{"compound": "amorphous oxide with a metal composition of In:Ga:Zn = 2:1:2", "system": "Zn atom (bonded to 4 O at 1.98 to 2.10 Å), defect-free, quenched sample 6", "method": "r²SCAN with semicore states", "remark": "such values missed their lab check; a learned potential made the glass", "⁶⁷Zn C_Q [MHz]": 7.4}
{"compound": "niobium subnitride", "space_group": "P-31m", "system": "iridium replacing niobium, rich limits set by the pure elements or spontaneous vacancies, ignoring other compounds", "method": "optB86b-vdW on r²SCAN geometries", "remark": "not checked against measurements", "defect formation energy of dissolved Ir, Nb-rich chemical potentials, bulk Ir reference [eV]": 2.64, "defect formation energy of dissolved Ir, N-rich chemical potentials, bulk Ir reference [eV]": 1.07}
{"compound": "Zr on Ni's site in amorphous Ni55W45", "system": "mean over sites", "method": "RPBE on r²SCAN geometries", "remark": "not checked against measurements; a learned potential made the glass", "substitutional defect formation energy (bulk Zr and bulk Ni reservoirs) [eV]": 0.49}
{"compound": "amorphous InZnO_x (In/Zn = 1/2)", "system": "Zn atom (bonded to 4 O at 1.96 to 2.08 Å), defect-free, quenched sample 6", "method": "r²SCAN with semicore states", "remark": "such values missed their lab check; a learned potential made the glass", "⁶⁷Zn C_Q [MHz]": -18.8}